compound, space group, method, result
SrCoGe2, Cmcm, r²SCAN, EFG Vzz (Sr) -5.03 ×10²¹ V/m²; ηQ(Sr) 0.82; magnitude of e²qQ/h at the Sr site 37.1 MHz; highest pure quadrupole resonance frequency of strontium 5.83 MHz; EFG Vzz (Co) -2.43 ×10²¹ V/m²; ηQ(Co) 0.33
MoCrP, P-62m, r²SCAN, distance between the nearest chromium and phosphorus atoms 2.34 Å; distance between the nearest molybdenum and phosphorus atoms 2.52 Å
ZnNiRhO4, Imma, r2SCAN+U, Zn 3d partial density of states at the Fermi level per eV per Zn atom 0.038; Ni 3d partial density of states at the Fermi level per eV per Ni atom 0.14; Rh 4d partial density of states at the Fermi level per eV per Rh atom 1.31; O 2p partial density of states at the Fermi level per eV per O atom 0.25
Ca4MgGa2, R-3m, r²SCAN, distance between the nearest calcium and gallium atoms 3.10 Å; distance between the nearest calcium and magnesium atoms 3.26 Å